DFT results

We ran r²SCAN+D4 on a neutral K vacancy (V_{K}) (13-fold site) in Na2K2SSe (space group P4mm) (24-atom cell, chemical potentials of the pure elements) and found that its E_f is 3.32 eV.

We ran PBEsol on a (0001) slab of Ni9Pt2Mn (space group P-3m1) (6.2 Å thin film) and found that its surface energy σ is 1.99 J m-2.

We ran SevenNet-0 (machine-learned potential) on MnFe3 (space group P63/mmc) and found that its K0 is 130 GPa.

We ran PBEsol on the (110) surface of Ta3Nb5 (space group P4/mmm) (6.9 Å film) and found that its electron work function is 4.73 eV.

We ran r2SCAN on Hf6Ta2Si2GeC (space group C2) and found that its polycrystalline shear wave velocity is 3.047 km/s and its θD from elastic constants is 389.9 K.

When a neutral Hf vacancy (V_{Hf}) in HfSiS (space group P4/nmm) (24-atom cell, chemical potentials of the pure elements) is calculated with r2SCAN (remark: doubtful), the E_f is 4.34 eV.

When ZnZr2O (space group Cmcm) is calculated with optPBE-vdW, the mean density of states in a window of roughly ±0.4 eV centred on EF is 0.553 states/eV per atom.

We ran r²SCAN+rVV10 on K-site Sr (Sr_{K}) in LaKSiS4 (space group P21) (1 out of 4) (remark: doubtful: it includes the strain energy of another functional's geometry) and found that its ΔE_sub is -0.06 eV.

When Mo3KTe3 (space group P63/m) is calculated with r2SCAN, the elastic constant C44 is 17.60 GPa, the Poisson's ratio νH in the Hill approximation is 0.245, the longitudinal sound velocity vl (polycrystalline) is 2.996 km/s, the polycrystalline shear wave velocity is 1.740 km/s and the θD from elastic constants is 190.7 K.

We ran PBEsol on a neutral Ga vacancy (V_{Ga}) in BiGa2SbO8 (space group Cmmm) (cell size N_atoms = 48) (remark: doubtful: the moment doesn't fit the electron count, so bands are partly filled on this k-mesh) and found that its total spin magnetic moment of the cell is 2.568 Bohr magnetons and its maximum atom-resolved spin moment is 0.433 Bohr magnetons.

When BaScZn2 (space group P4/mmm) is calculated with r²SCAN-L, the mean density of states in a window of roughly ±0.2 eV centred on EF is 0.689 states/eV per atom and the average vF is 4.492 10⁵ m/s.

We ran PBEsol on ordered Ga0.2Al0.8Sb (space group I-4m2) (remark: without LO-TO splitting) and found that its highest-frequency Γ mode without LO–TO splitting is 335 cm-1.

When Se-site S (S_{Se}) (next to 2 Cd and 2 Zn) in ZnHg2Cd2Se5 (space group I-4m2) (20% S-doped) is calculated with HSE06, the length of lattice vector a is 4.243 angstrom, the c-axis length is 30.22 angstrom, the average of the 4 shortest interatomic distances from the doping site is 2.495 angstrom and the atomic volume change ΔΩ/Ω0 is -2.673 %.

We ran PET-OMat-S (machine-learned potential) on Ba-site Cs (Cs_{Ba}) in Sn2IrRhBa (space group I-4m2) (1 out of 5) and found that its ΔE_sub is 1.96 eV.

We ran HSE06 on Cu4Ag3LiBa4As8 (space group I-42m) and found that its heat of formation is -0.65 eV/atom.

We ran HSE12 on the (010) surface of KNa2P (space group Pmmn) (6.4 Å film) and found that its theoretical smallest valence-to-conduction band gap at the same k-point is 1.102 eV.